| crystal | symmetry | case | theory | remark | γ_surf [J m-2] |
|---|---|---|---|---|---|
| Ba2MgAsSb | Cmc21 | (100) surface, 7.1 Å film | DFT-PBEsol | - | 0.79 |
| cubic calcium hexafluorozirconate | - | (001) face, 8.5 Å thick | DFT-r2SCAN | - | 0.31 |
| LaAgSeTe | R-3m | (11-20) surface, 11.8 Å film | DFT-PBEsol | - | 0.46 |
| NaGeSb | P63mc, hexagonal | (10-10) face, 7.0 Å thick | MS-PBEl | doubtful: it includes the strain energy of another functional's geometry | 0.55 |
| MgIn2As2 | P63/mmc | (0001) surface, 8.6 Å film | HSE12s | doubtful: it includes the strain energy of another functional's geometry | 0.90 |
| AuAsTe | C2/m, monoclinic | (100) face, 11.8 Å thick | DFT (LDA) | doubtful: it includes the strain energy of another functional's geometry | 0.52 |
| Ti5Ru4Pd | P4/mmm | (110) surface, 8.7 Å film | DFT-r2SCAN | - | 2.35 |
| Ga3NAsSb | Cm | (010) surface, 5.7 Å film | PET-OMAD-S (machine-learned potential) | - | 0.55 |